optB86b-vdW on r2SCAN geometries predicts that vacancy-mediated migration of Na in tantalum hemicarbide [P-3m1, trigonal] (substituting for Ta, as a complex with a vacant Ta site) (remark: not checked against measurements; activation energies built on it missed their lab check) has an Em in the (001) plane of 3.89 eV, an upper bound on the 3D migration barrier of 6.54 eV and a maximum saddle-point energy of the dopant-moving jumps, with the lowest dopant–vacancy pair as zero of 2.51 eV.
LAK on r2SCAN geometries gives an O atom (bonded to 2 In and 2 Ga; 3.71 Å from the defect) at an O vacancy holding one H (charge -1; as H on metal; the missing O was bonded to 1 In and 3 Ga; nearest metals Ga at 1.4 Å, Ga at 2.0 Å, Ga at 2.3 Å, In at 3.1 Å and Ga at 3.3 Å) in amorphous In-Ga oxide (In:Ga = 1:2) (remark: such values missed their lab check; a learned potential made the glass; metals trap two of the electrons, and in HSE06 such forms are almost never as stable as charge +1) a C_Q (e²qQ/h) of ¹⁷O of -3.79 MHz.
r²SCAN predicts that C on O's site next to Ti on Hf's site in HfZrO4 [Pc] (polar orthorhombic phase, Hf and Zr in alternate (001) planes, charge +2, on the O site with 2 Hf at 2.04 to 2.13 Å and 1 Zr at 2.17 Å) (remark: such values missed their lab check) has an initial-state O 1s BE shift vs. pristine bulk (one atom at 3.2 Å from the defect center, lower-valued of 2 distinct environments there) of 0.27 eV, an initial-state O 1s core-level binding energy shift relative to the pristine crystal, averaged over 2 atoms at 3.2 Å from the defect center (higher value of 2 inequivalent site types at that distance) of 0.36 eV, an O 1s binding energy shift relative to defect-free bulk in the initial-state approximation (single atom 3.4 Å from the defect centre) of 0.36 eV, an initial-state O 1s BE shift vs. pristine bulk (one atom at 3.5 Å from the defect center, lower-valued of 2 distinct environments there) of 0.23 eV, an initial-state O 1s core-level binding energy shift relative to the pristine crystal for an atom 3.5 Å from the defect center (higher value of 2 inequivalent site types at that distance) of 0.48 eV and an O 1s binding energy shift relative to defect-free bulk in the initial-state approximation (single atom 5.0 Å from the defect centre) of 0.47 eV.
r²SCAN gives a Zn atom (bonded to 4 O; 2.39 Å from the defect) (the lower in shift of 2 such) at interstitial H (charge -1; as a hydroxyl; nearest metals Zn at 2.4 Å, Zn at 2.4 Å, Zn at 2.4 Å, Zn at 2.7 Å and Ga at 2.9 Å) in a-Ga-Zn-O (cation ratio Ga:Zn = 1:2) (remark: not checked against measurements; a learned potential made the glass; it may ionize in a larger cell; metals trap two of the electrons, and in HSE06 such forms are almost never as stable as charge +1; includes a lasting rearrangement of the glass; without the cell's charged background, about 0.2 eV higher per unit of positive charge; with the core hole its sign may differ) a Zn 1s XPS binding energy shift (initial-state approximation) referenced to the mean of all Zn sites in the defect-free film of -0.59 eV and an initial-state Zn 1s core-level binding energy shift relative to the same atom in the defect-free structure of 0.05 eV.
r2SCAN molecular dynamics gives the recoil ejection of H from the surface of reconstructed OH-terminated a-InGaZnO4 surface (primary knock-on atom H in the topmost position, 1 H–O bond to the slab, directed along the normal toward vacuum, 1.16 nm² cell, 0 K) (remark: not checked against measurements; a weaker kick sends it skimming sideways, and might free it in the end; a learned potential made the glass; from the kinematics of one elastic head-on hit from behind, so not a sputtering threshold) a He ion energy at which the maximum energy transfer equals the threshold recoil energy of 9.17 eV, a Ne ion energy at which the maximum energy transfer equals the threshold recoil energy of 32.5 eV, an Ar ion energy at which the maximum energy transfer equals the threshold recoil energy of 61.4 eV, a Kr ion energy at which the maximum energy transfer equals the threshold recoil energy of 125 eV, a Xe ion energy at which the maximum energy transfer equals the threshold recoil energy of 195 eV and an electron beam energy at the knock-on threshold of 2.70 keV.
optB88-vdW//rev-vdW-DF2 predicts that the C54-TiSi2(111) surface step SiH2I2(a) → SiH2I(a) + I(a) (Si-terminated, 10.3 CH3/nm² preadsorbed) (in-plane cell area 1.36 nm²) (remark: the same calculation in rev-vdW-DF2 missed its lab check on clean surfaces' barriers; the surface itself rearranges; the layer rearranges into a lower form than its reference; the layer has a lower arrangement that the search missed; counts from the reactant's rearranged layer; may include a further rebuilding of the surface; the barrier may be too low, as DFT didn't follow the whole path) has an intrinsic activation energy of the surface step, from the adsorbed reactant of 1.75 eV.
HSE06 on r2SCAN geometries predicts that interstitial Cu at the Ga core of the 30° Shockley partial in GaSb [F-43m] (Burgers vector 1/6⟨112⟩, line along ⟨110⟩, glide plane (111), core structure: glide set, with its core atoms paired along the line, one defect per 17.3 Å of line) (remark: not checked against measurements; an electronic state is unsure) has a most stable charge state at the dislocation core with the Fermi level at mid-gap of 1 e, a thermodynamically stable defect charge state in bulk, midgap Fermi level of 1 e and a (+1/-1) transition level above the bulk valence band maximum for the defect in bulk material of 0.69 eV.
r²SCAN gives Pt(i) in α-alumina (total spin moment of 0 μB in the +4 charge state and 1 μB in the +3 charge state) (remark: the same atoms are lower as another defect; an unsure charge correction) a mass-weighted displacement ΔQ between charge states +4 and +3 of 1.60 amu^½ Å and a maximum atomic displacement between charge states +4 and +3 of 0.20 angstrom.
RPBE on r2SCAN+rVV10 geometries gives a NiAl(001)/PbZr0.5Ti0.5O3(001)/NiAl(001) capacitor (P4mm film, Ni-terminated electrodes) under short-circuit boundary conditions (16 cation planes thick, ending in (Zr,Ti)O2 below and PbO above, ordered alloy, CsCl-type NiAl strained to fit the film, abrupt single-domain model) (remark: not checked against measurements) an up-polarity energy with respect to down polarity of -1.28 J/m².
PBEsol ΔSCF on r2SCAN+rVV10 geometries gives a surface Mo atom (bonded to 10 Mo, and to Br of the adsorbate; level with the adsorbate-free surface's top heavy atom; one of 6 alike) beside intact adsorbed TiBr4 on uncovered (110) face of molybdenum (adsorbed at a surface density of 0.89 × 10¹⁴ per cm²) (remark: its lab check passed, but had no case like this; partly dissociated, with a bond stretched by over 18%; at best metastable, as a reacted form is lower) an EB(Mo 3d5/2) (EF = 0, calibrated to one experimental line) of 227.68 eV and an EB(Mo 3d5/2) − EB(substrate Mo 3d5/2) of -0.21 eV.
r2SCAN+rVV10 predicts that the etch step I(g) → I (on its neighbour Ge), with the surface's Ge-Ge (the named bond) parted, and Ge-H formed (the first reaction of I• near the Ge-Ge dimer bond of (*Ge)2(*GeH)GeI) on germanium (100)-(2×1) with a single hydrogen on each dimer atom (surface area of 1.28 nm² per cell) (remark: this method missed its lab check on barriers; a barrierless path may exist; another bond may react more easily; its electronic state is in doubt; semilocal DFT tends to lower or remove radicals' barriers) has an activation barrier in the reverse direction of 0.43 eV.
transition-state theory with Eckart tunneling on ωB97M-V//ωB97X-D3(BJ) predicts that the gas-phase protolysis Rh(EtCp)(cod) + HCOOH → Rh(HCOO)(cod) + EtCpH (EtCpH: 1-ethylcyclopentadiene, cod: 1,5-cyclooctadiene) (remark: this method missed its lab check on rates; part of the path wasn't followed, so the barrier may be higher) has a log10 of the high-pressure-limit rate constant (cm³ molecule⁻¹ s⁻¹) at 100 °C of -29.5, a log10 of the high-pressure-limit rate constant (cm³ molecule⁻¹ s⁻¹) at 200 °C of -26.6, a log10 of the high-pressure-limit rate constant (cm³ molecule⁻¹ s⁻¹) at 300 °C of -24.6 and a log10 of the high-pressure-limit rate constant (cm³ molecule⁻¹ s⁻¹) at 400 °C of -23.1.
r2SCAN+rVV10 with HSE06 band edges gives Co(Cd) in Mg3CdTe4 [P-43m, cubic] (ordered alloy, under the most favorable growth conditions for the defect, Δμ_Co = 0 eV and Δμ_Cd = -0.72 eV relative to the elemental phases) (remark: the defect may not keep this charge in a larger cell; not checked against measurements) an E_f(q = +2, EF = E_VBM) of 1.04 eV.
r²SCAN predicts that a Ga atom (with a share of the trapped electrons; neighbours O at 1.84, 1.97 and 1.98 Å; nearest metal Zn at 2.65 Å; 1.62 Å from the defect) at an O vacancy (charge 0; the missing O was bonded to 1 Ga and 3 Zn; nearest metals Zn at 1.6 Å, Ga at 1.6 Å, Zn at 1.8 Å, Ga at 3.0 Å and Zn at 3.0 Å) in a-Ga-Zn-O (cation ratio Ga:Zn = 1:1) (remark: such values missed their lab check; a learned potential made the glass) has a gallium-71 quadrupolar coupling C_Q of -23.3 MHz and a quadrupolar asymmetry of 0.58.
ωB97M-V//ωB97X-D3(BJ) predicts that the gas-phase reaction Hf(CH3O)(MeCp)2(CH3) + cyclo[CH2SiH2CH2SiH2] → Hf(CH2SiH2CH2SiH2OCH3)(MeCp)2(CH3) (second reactant: a molecular model of a carbosilane ring of two Si; surface modeled: a low-k organosilicate) has an Eckart transmission coefficient for the highest-energy transition state at 100 °C of 1, an Eckart transmission coefficient for the highest-energy transition state at 200 °C of 1, an Eckart transmission coefficient for the highest-energy transition state at 300 °C of 1 and an Eckart transmission coefficient for the highest-energy transition state at 400 °C of 1.
optB86b-vdW on r2SCAN geometries predicts that Cd(Si) in palladium silicide [P-62m, hexagonal] (lowest of the nonequivalent sites, elemental-reference or zero-vacancy-energy bounds for the rich limits, equilibrium with other compounds disregarded) (remark: not checked against measurements) has a heat of solution of bulk cadmium at the Pd-rich limit of -0.90 eV and a heat of solution of bulk cadmium at the Si-rich limit of 1.12 eV.
r2SCAN+rVV10 gives orthorhombic antipolar Hf0.75Zr0.25O2 (space group No. 61, Pbca) containing germanium on 3.12% of its cation sites (cell and ions relaxed to zero stress, single Hf23Zr8GeO64 SQS cell) (remark: not checked against measurements) a smallest of the three pseudocubic lattice parameters of 4.998 angstrom, a middle pseudocubic lattice parameter of 5.049 angstrom and a longest pseudocubic axis of 5.215 angstrom.
DFT-LDA gives an antiparallel bilayer of GaSe-type AlS on PtS2 midway between AbC AccA and AbC BaaB stacking (site letters run upward, cations lowercase and anions uppercase, layers constrained to equal in-plane lattice constants) (remark: not checked against measurements) an energy relative to AbC AccA stacking of 20.65 meV per unit cell, a vertical separation between the closest atomic planes of neighboring layers of 3.048 angstrom and a potential step (top vacuum minus bottom vacuum) of 203.8 mV.
DD-r2SCAN gives Cd(Ga) in beta-gallium oxide [C2/m, monoclinic] (6-fold O-coordinated Ga site, mean distance 2.00 Å, total magnetic moment 2 μB for q = +1 and 1 μB for q = 0) (remark: such values missed their lab check) a vertical emission energy for radiative electron capture at charge state +1 of 2.96 eV and a vertical electron photoionization energy of the defect in charge state 0 of 5.17 eV.
harmonic transition-state theory on rev-vdW-DF2 predicts that the elementary step Rh(acac)* → Rh* + acac* at the Rh(100) surface (acac: acetylacetonate) (remark: this method missed its lab check on barriers; the barrier may be too low, as DFT didn't follow the whole path) has a log10(kf/s⁻¹) at 200 °C of 4.2, a log10(kf/s⁻¹) at 300 °C of 5.8, a log10(kf/s⁻¹) at 400 °C of 6.9 and a log10(k_rev/s⁻¹) at 300 °C, per site at unit coverages of 6.6.
PBEsol on r2SCAN geometries predicts that Au(i) diffusion in Ti2CN [I41/amd, tetragonal] (ordered alloy) (remark: not checked against measurements) has a diffusion barrier along [100] of 2.41 eV, a 3D migration barrier of 2.50 eV, a highest saddle-point energy along the Au diffusion path relative to bulk Au of 12.65 eV, a relative energy of the true interstitial configuration, referenced to the most stable configuration with the atom on a host site of 1.89 eV and an interstitial migration energy Em along a path that never takes a substitutional site of 0.61 eV.
LAK on r2SCAN geometries predicts that an O atom (bonded to 3 In and 1 Zn; 3.12 Å from the defect) at interstitial H (charge +1; as a hydroxyl; nearest metals In at 2.4 Å, Zn at 2.4 Å, Zn at 2.5 Å, Zn at 2.6 Å and Zn at 2.7 Å) in amorphous mixed oxide of indium, gallium and zinc in the atomic proportions 2:1:3 (remark: such values missed their lab check; a learned potential made the glass) has a C_Q (e²qQ/h) of ¹⁷O of 1.75 MHz.
HSE predicts that an O vacancy near the interface of SiO2 on polar Al0.25Ga0.75N surfaces (3.0 Å into the amorphous SiO2 from interface 1, the metal face, (0001), of Al0.25Ga0.75N against SiO2, total charge 0, reaction: Si-Si + a free H atom → Si• + H-Si, or a bridge of H) (remark: one path at one site in one model; not checked against measurements) has an EIS relative to neutral site + free H atom of 0.06 eV, an energy of the transition state relative to the neutral site alone and a free H atom of 0.27 eV and an EFS relative to neutral site + free H atom of -0.55 eV.
GGA-PBEsol predicts that an SnS-type monolayer of SnGeS2 (Ge and S above, Sn and S below) (relaxed from a polar start) (remark: not checked against measurements) has a cation effective charge over the full polar displacement of 4.6 e.
HSE06 on r2SCAN geometries predicts that an O atom (bonded to 1 In, 1 Ga and 1 Zn at 1.84 to 2.06 Å) in amorphous mixed oxide of indium, gallium and zinc in the atomic proportions 3:2:1 (quenched structure 8, no defects) (remark: such values missed their lab check; a learned potential made the glass) has a C_Q (e²qQ/h) of ¹⁷O of -3.27 MHz.
harmonic transition-state theory on r2SCAN+rVV10//rev-vdW-DF2 gives the reaction Ni(CH3CH(CH3)NCHCHNC(CH3)CH3)(iPr-dad)* → Ni(iPr-dad)* + CH3CH(CH3)NCHCHNC(CH3)CH3* on Ni(111) (iPr-dad: 1,4-diisopropyl-1,4-diazabutadiene) (remark: the same calculation in rev-vdW-DF2 missed its lab check on barriers; the saddle has no imaginary mode on a rigid slab; its magnetic state may differ from rev-vdW-DF2's; close to its periodic image, so may depend on the cell's size) a log10(k_rev/s⁻¹) at 300 °C, per site at unit coverages of 1.6.
r2SCAN+rVV10//rev-vdW-DF2 predicts that the reaction cyclo[CH2CH2CHCHCH]* → CpH* + H* on Ir(100) (remark: not checked against measurements) has an energy of reaction with all species adsorbed separately of -0.92 eV.
PBEsol ΔSCF on r2SCAN geometries gives the S(As)–H(i) center in ZB gallium arsenide (charge 0, atom: S with 3 Ga at 2.39 Å, part of the defect) (remark: such values missed their lab check, which had only other elements; one k-point can split like atoms by about 0.3 eV) a S 2p core-level shift with respect to S_As in the +1 charge state of -0.68 eV.
HISS gives the Be(Si)–Mg(Si) center in 4H-silicon carbide [P63mc, hexagonal] (hexagonal–hexagonal Si site pair, spin magnetic moment 2 μB at charge 0 and 1 μB at charge -1, in a higher-lying local minimum at charge -1) (remark: the spin is unsure; such barriers missed their lab check, and real ones can be far lower) a ΔEb for hole capture, q = -1 (classical, from potential energy curves along the configuration coordinate) of 0.25 eV and a Marcus barrier for hole capture in charge state -1 of 0.15 eV.
HISS gives the Ge(Si)–Hf(Si) center in β-silicon nitride [P63/m, hexagonal] (net spin moment: 1 μB for charge -1, 0 μB for charge -2, metastable defect configuration for charge -1) (remark: it has rearranged away from the named sites; one charge is never the lowest (negative U); one vibration describes it poorly; such values missed their lab check) a S (q = -1, from the q = -2 geometry) of 66, an effective phonon energy ħΩ in charge state -1, along the -1/-2 configuration coordinate of 23 meV, a S (q = -2, from the q = -1 geometry) of 71, an effective phonon energy ħΩ in charge state -2, along the -1/-2 configuration coordinate of 18 meV, a free-to-bound emission linewidth at 0 K (electron capture in charge state -1) of 0.41 eV and a full width at half maximum of the emission band at 0 K for hole capture at charge -2 of 0.40 eV.
RPBE predicts that vanadium trialuminide [I4/mmm, tetragonal] (D0₂₂, ideal tension in [100], relaxed transverse and shear stresses) has a tensile Cauchy stress σ at a strain of 1% of 1.80 GPa, a tensile Cauchy stress σ at a strain of 2.5% of 4.45 GPa, a tensile Cauchy stress σ at a strain of 5% of 8.66 GPa, a tensile Cauchy stress σ at a strain of 7.5% of 12.5 GPa, a tensile Cauchy stress σ at a strain of 10% of 15.6 GPa and a tensile Cauchy stress σ at a strain of 12.5% of 17.6 GPa.
HSE06 ΔSCF on r2SCAN geometries gives Zn on Ga's site next to a vacancy of P in zinc-blende GaP [F-43m] (charge 0, atom: Ga with 3 P at 2.39 to 2.47 Å and 1 Ga at 3.07 Å, 2.0 Å from the defect) (remark: such values missed their lab check, which had only other elements; one k-point can split like atoms by about 0.3 eV) a Ga 2p BE shift vs. pristine crystal of -0.12 eV.